Calculated properties

C (carbon) (space group R3̄m), initial space group R3̄m, form 2; rVV10; E − E(R3̄m, form 1) 5.81 meV/atom
yttrium cobalt bismuth arsenide (Y₂CoBiAs) (space group P6₃/mmc); PBE; total magnetic moment per atom 0.19 μ_B/atom
TaSe2 (space group P63/mmc), -0.75% biaxial strain in the (0001) plane; PBE; density of states N(E) averaged over approximately E_F ± 0.2 eV 0.814 states/eV per atom
Ge₃SnS₂Te₂ (space group P4/mmm), P = 0.5 GPa; r2SCAN; unit cell dimension a 4.136 Å; lattice constant c 11.57 Å; ρ 5.501 g/cc; mean nearest-neighbour distance 2.850 Å; minimum first-shell distance around Te 2.842 Å; maximum distance from Te to its first-shell neighbors 2.945 Å